DFT results

a-InGaZnO₄ (cooling rate 270 K/ps), In atom (bonded to 6 O at 2.09 to 2.45 Å), pristine, quenched model 4; HSE06 on r2SCAN geometries (remark: such values missed their lab check, which had only other elements; a learned potential made the glass); ¹¹⁵In nuclear quadrupole coupling constant (C_Q): 192 MHz